Computed values

Pt₂S₂SeTe (space group P3m1, trigonal), As dopant on a Te site (As_Te) (site 2 of 2), 1 in every 6 substituted
functional: r2SCAN+D3(BJ)
a-axis lattice constant: 3.705 angstrom
cell length c: 20.63 angstrom
average nearest-neighbor distance at the 3-coordinate dopant site: 2.453 angstrom
change in average atomic volume: -1.881 %